Within MACE-MPA-0 (machine-learned potential), Ni2In-type MnFeGe (uniaxially strained by +3% along [1-100]) is found to have an energy relative to the unstrained cell of 3.941 meV/atom and a uniaxial stress, positive in tension of 2.919 GPa.
Within DFT-HSE06, CsRb2RhO4 (I-4m2, no. 119) (uniaxially strained by -2% along [001]) is found to have a volume of 20.9 Å³/atom.
Pd7Pb (Fm-3m, no. 225) (at p = 4 GPa) was studied in DFT-r2SCAN, where its lattice constant a equals 7.915 Å, its density equals 12.76 g/cm³, its mean distance to the nearest neighbour equals 2.798 Å, its shortest distance from Pb to its first shell of neighbours equals 2.798 Å, its longest distance from Pb to its first shell of neighbours equals 2.798 Å and its change in volume equals -2.263 %.
Within DFT-PBEsol, CoSn4 (P4/nbm, no. 125) (+1% (001) biaxial strain) is found to have a mean in-plane stress, positive in tension of 1.776 GPa.